We ran hybrid DFT (HSE06) on a vacancy–C defect pair (VO–CO) in m-zirconia (charge +1, spin 1/2, on the O site with 4 Zr at a mean 2.21 Å and the O site with 3 Zr at a mean 2.09 Å, about C1 symmetry, nucleus: Zr with 6 O at 2.06 to 2.32 Å and 1 C at 2.39 Å, 2.39 Å from the atom with the most spin) (remark: this charge is never the stable one; the isotropic part lacks core polarization) and found that its axial hyperfine parameter b of ⁹¹Zr (defined by A∥ = a + 2b) is -5.85 MHz.

We ran PBEsol on HSE06 geometries on a substitutional Cu impurity at the Hf site (CuHf) in monoclinic ordered Hf₀.₅Zr₀.₅O₂ (Pc) (polar orthorhombic phase, Hf and Zr in alternate (001) planes, charge +1, spin 2, about C1 symmetry, nucleus: Zr with 7 O at 2.04 to 2.30 Å, 3.62 Å from the atom with the most spin) (remark: hardly checked against measurements for such a metal; this charge is never the stable one; a lower, rearranged state exists; not a gapped ground state in this method; the isotropic part lacks core polarization) and found that its axial hyperfine parameter b of ⁹¹Zr (defined by A∥ = a + 2b) is -0.75 MHz.

When a Si-site vacancy (VSi) in tetragonal ZrSiO₄ (zirconium silicate) (I4₁/amd) (charge -1, spin 1/2, about C1 symmetry, nucleus: Zr with 8 O at 1.98 to 2.39 Å, 3.21 Å from the atom with the most spin) is calculated with PBEsol on HSE06 geometries (remark: the state is in doubt; the isotropic part lacks core polarization), the axial hyperfine parameter b of ⁹¹Zr (defined by A∥ = a + 2b) is 0.13 MHz.

When Zr on Si's site next to a vacancy of O in α-quartz SiO2 (P3221) (charge +1, spin 1/2, about C1 symmetry, nucleus: Zr with 3 O at 1.89 Å, part of the defect, 3.03 Å from the atom with the most spin) is calculated with hybrid DFT (HSE06) (remark: this charge is never the stable one; the isotropic part lacks core polarization), the axial hyperfine parameter b of ⁹¹Zr (defined by A∥ = a + 2b) is -24.2 MHz.